Calculated properties

orthorhombic Ni2CuAg [No. 38] was studied in PBEsol, where its largest spin moment on one atom equals 0.157 μB.
monoclinic WMo2S6 [No. 8] (+0.75% uniaxial strain along [010]) was studied in GFN1-xTB (tight binding) (remark: doubtful: it relaxed to a cell whose proportions differ from the given one's by over 8%), where its energy relative to the unstrained cell equals 0.485 meV/atom and its uniaxial stress, positive in tension equals 1.164 GPa.